Calculated properties

According to DFT (PBE), the (100) surface of B27 titanium monosilicide (12.9 Å thick film) (remark: doubtful: it includes the strain energy of another functional's geometry) has a surface energy γ of 2.38 J/m².